* VSe5 [Cmcm], sheet, 2 layers: MS-B86bl magnetic moment 0.17 μ_B/atom
* TaRuO4 (110) [#109], 9.6 Å thick film: r2SCAN+rVV10 magnetic moment 0.17 μ_B/atom
* Ti2Nb2Mo2CoCu [P-4m2]: HISS magnetic moment 0.15 μ_B/atom
* GdLuO3 (001) [#62], 5.6 Å thick film: HSE06 hybrid DFT magnetic moment 1.40 μ_B/atom
* Hf3VS2Se6 [Cm], sheet, 2 layers: HSE06+D3(BJ) magnetic moment 0.08 μ_B/atom
* elpasolite K2NaCrF6 (110), 11.7 Å thick film: r2SCAN+rVV10 magnetic moment 0.30 μ_B/atom
* Fe2Ni7 (0001) [#162], 12.0 Å thick film: optB88-vdW magnetic moment 1.11 μ_B/atom
* IrNiO4 (001) [#13], 5.0 Å thick film: DFT-LDA magnetic moment 0.00 μ_B/atom
* Cr4Al, (110) film, about 9 Å thick ({310} on the underlying cubic axes), with Mn for the outermost Cr: DFT (PBEsol) (remark: doubtful) magnetic moment 0.34 μ_B/atom
* VSnO4 (110) [#109], 9.2 Å thick film: r2SCAN meta-GGA magnetic moment 0.17 μ_B/atom
* Mn2Ga2Sn [#164]: DFT-LDA magnetic moment 0.99 μ_B/atom
* Fe4PdNi7 (001) [#2], 12.3 Å thick film: HSE06 hybrid DFT magnetic moment 1.59 μ_B/atom